the (100) Sr2FeO3Cl surface [P4/nmm] (t_film = 9.7 Å) was studied in DFT (PBEsol) (remark: not the ground state), where its mean distance to the nearest neighbour equals 2.230 Å, its distance between the film's outermost nuclei equals 8.165 Å and its shortest distance between two atoms equals 1.836 Å.

the (10-10) ZrTi2 surface [P6/mmm] (t_film = 16.1 Å) was studied in DFT (PBEsol), where its mean distance to the nearest neighbour equals 2.736 Å, its distance between the film's outermost nuclei equals 14.57 Å and its shortest distance between two atoms equals 2.574 Å.

the (10-10) Ta2TiC3 surface [P-3m1] (t_film = 10.8 Å) was studied in DFT (PBEsol), where its mean distance to the nearest neighbour equals 2.078 Å, its distance between the film's outermost nuclei equals 9.519 Å and its shortest distance between two atoms equals 2.007 Å.

Within DFT (PBEsol), the (111) Al2Ti surface [Fm-3m] (t_film = 14.2 Å) (remark: doubtful: the cells may differ in a second way, such as a distortion that only some of them made, so their differences needn't come from the stated change) is found to have a mean distance to the nearest neighbour of 2.646 Å, a distance between the film's outermost nuclei of 10.98 Å and a shortest distance between two atoms of 2.629 Å.